Calculated properties

[r2SCAN ΔSCF] 4H-SiC (P6₃mc), B interstitial defect (Bᵢ), 4H polytype, charge +3, atom: Si with 4 C at 1.83 to 1.94 Å and 1 B at 2.31 Å, 2.3 Å from the defect (remark: such values missed their lab check; the frozen core may make Si's shifts 10 to 20% too large): core-level Si 2p binding-energy shift (relative to the same site in the perfect crystal) = 1.68 eV, core-level Si 2p binding-energy shift (relative to the mean over Si's sites in the perfect crystal) = 1.66 eV, initial-state part of the Si 2p shift (relative to the same site in the perfect crystal) = 1.70 eV, final-state (screening) part of the Si 2p shift (relative to the same site in the perfect crystal) = -0.02 eV
[DD-PBE0] oxygen vacancy in amorphous In–Ga–Zn–O (In:Ga:Zn = 1:4:1), sample #8 (174 atoms), Fermi level at the CBM, relative to ½O₂ (remark: a learned potential made the glass; not checked against measurements): lowest formation energy plus long-range migration barrier (charge +2) = 5.27 eV